First-principles data

[r2SCAN+rVV10] NdTcB2O8 in C2 (remark: 4f moments left out): net magnetic moment = 0.00 μB/atom
[PBE] eta2-CuAl: net magnetic moment = 0.00 μB/atom
[PBE] NiB3P5 in Pmma: net magnetic moment = 0.00 μB/atom
[r²SCAN] Li2CO3 in Cc: net magnetic moment = 0.00 μB/atom
[r²SCAN] La2InGe2 in P4/mbm: net magnetic moment = 0.00 μB/atom
[r2SCAN+U] K2MnF6 in P-3m1: net magnetic moment = 0.00 μB/atom
[r²SCAN] alpha-Mg2C3: net magnetic moment = 0.00 μB/atom
[r²SCAN] ordered K0.6Na2.4IF2 in P4/mmm: net magnetic moment = 0.00 μB/atom
[r2SCAN+rVV10] ScBr2F in Immm: net magnetic moment = 0.00 μB/atom
[r2SCAN+rVV10] Na5CuO2S in P4/mmm: net magnetic moment = 0.00 μB/atom
[r2SCAN+rVV10] Sn16ICl8F55 in Pm: net magnetic moment = 0.00 μB/atom
[PBE] Li4YNiSi2 in R-3m: net magnetic moment = 0.00 μB/atom